r²SCAN gives the N2 interstitial in amorphous Ga-Zn oxide with a cation ratio of Ga:Zn = 5:1 (void-edge site that at charge 0 holds an end-on N2 molecule, distal N not bonded to a metal, proximal N 2.44 Å from Zn, Fermi energy at the conduction band bottom, N2 gas as reference) (remark: a learned potential made the glass; not checked against measurements; without dispersion; one site in one model) a formation energy of the defect in the 0 charge state of 1.70 eV.

DD-PBE0 predicts that an interstitial O2 molecule in amorphous InGaZnO4 of low density (4.75 g/cm³) (at a site beside a void where it rests at charge 0 as a triplet O2 molecule, with O bonded to no metal, and O bonded to no metal, Fermi level at the conduction band minimum, against O2 gas) (remark: a learned potential made the glass; not checked against measurements, and a related check on crystals missed; without dispersion; one site in one model) has a formation energy of the defect in the 0 charge state of -0.02 eV, a formation energy of the defect in the -1 charge state of -1.56 eV and a formation energy of the defect in the -2 charge state of -2.22 eV.